| compound | system | theory | remark | result |
|---|---|---|---|---|
| Ni at the Σ11 (332)[1-10] symmetric tilt grain boundary in fcc Cu | one solute atom per 1.20 nm² | PBEsol | the same calculation in r2SCAN missed its lab check | E_seg,min (from a bulk Cu substitutional site, negative if bound) 0.00 eV |
| Re at the coincidence interface of Cu(111) with N-terminated WC-type TaN(0001) | substituting for Cu 0.8 Å from the interface plane, one solute atom per 0.66 nm², matched at 4:3 surface cells, rotated by 30°, TaN strained by -0.6% and -0.6% | r²SCAN | not checked against measurements; an idealized interface, with no sites tried inside the TaN | energy of the segregated solute minus that of the solute on a substitutional site in bulk Cu -0.93 eV |
| Zn at the coincidence interface of Cu(111) with O-terminated α-quartz SiO2(0001) | one solute atom per 0.66 nm², matched at 4:1 surface cells, rotated by 0°, SiO2 strained by 2.8% and 2.8% | PBEsol | not checked against measurements; an idealized interface, with no sites tried inside the SiO2 | E_seg,min (from a bulk Cu substitutional site, negative if bound) -0.45 eV |
| Ni at the coincidence boundary between Cu (111) and Ti (0001) | one impurity atom per 0.66 nm², near-coincidence match of 4:3 surface cells, in-plane rotation 30°, misfit accommodated by straining the titanium -0.6% and -0.6% | PBEsol | not checked against measurements; an idealized interface, with no sites tried inside the Ti | E_seg,min (from a bulk Cu substitutional site, negative if bound) -0.29 eV |
| In at the coincidence interface of Cu(111) with Al-terminated wurtzite AlN(0001) | substituting on the most open Cu site, one solute atom per 0.72 nm², matched at 13:9 surface cells, rotated by 13.9°, AlN strained by -2.2% and -2.2% | r²SCAN | not checked against measurements; an idealized interface, with no sites tried inside the AlN | energy of the segregated solute minus that of the solute on a substitutional site in bulk Cu -0.22 eV |